monoclinic Sr$_2$MnSn$_2$O$_8$ in C2/m, no. 12 | r2SCAN+U and HSE06 | highest polar longitudinal frequency 671 cm-1
tetragonal Cu$_2$O in I4$_1$/amd, no. 141 | r2SCAN | mean longitudinal polar phonon 32 meV
MnF5 in Pnma | HSE06 | electronic permittivity 2.79 | refractive index 1.67 | birefringence 0.121 | reflectance below the gap 0.063 | electronic polarisability 6.92 Å³ per formula unit
monoclinic B$_4$C in Cm, no. 8, p-type conduction | PBEsol on HSE06 bands (remark: Along at least one direction, the mobility isn't converged; The power factor isn't converged with the carriers' mesh of wavevectors) | drift mobility at 300 K 550 cm²/(V s) | weighted mobility at 300 K 270 cm²/(V s) | diffusion coefficient at 300 K 14 cm²/s | momentum relaxation time at 300 K 170 fs | conductivity mass at 300 K 0.56 m_e | density of states mass of all valleys at 300 K 0.63 m_e
orthorhombic CuInHfSe$_2$S in Cmcm, no. 63 | r2SCAN | static dielectric constant 52.9
rhombohedral CaGeF$_6$ in R$\bar{3}$, no. 148 | r2SCAN | volume 14.3 Å³/atom
α-LiNH2 in I-4 | r2SCAN | strongest Raman line 3429 cm-1 | strongest Raman line percent of area 36 | strongest Raman line efficiency 190 ×10⁻⁹ per cm per sr | total Raman efficiency 530 ×10⁻⁹ per cm per sr | mean electronic permittivity 2.60
beta-Li$_2$BeSiO$_4$ | r2SCAN | refractive indices for light polarised (at θ = 4° from z and φ = 0° from x) 1.624 | refractive indices for light polarised (along b) 1.635 | refractive indices for light polarised (at θ = 86° from z and φ = 180° from x) 1.640; vs observed: refractive index 1.622 (liberite, at 589 nm, least principal value)